Computed values

r²SCAN+rVV10 gives the reaction [C4H9O3P]H* + Hf(MeCp)2Me(OMe) → [C4H9O3P]Hf(MeCp)2(OMe)* + CH4 (Hf(MeCp)2Me(OMe) = methoxo(methyl)bis(methylcyclopentadienyl)hafnium) at a full inhibitor layer of butylphosphonic acid (bound by BuPO3H2 + OH* → PC4H10O3* + H2O; 3.4 per nm²), less one molecule per cell, on a-SiO2 (4.1 OH/nm²) (1.45 nm² cell) (remark: not checked against measurements; from a constrained structure, not a true saddle; one patch of a glass that a learned potential made; the slab has a lower form; the true top may be higher) a transition-state energy referenced to the reactants at infinite separation of -0.24 eV and an energy barrier with respect to the adsorbed state of 0.62 eV.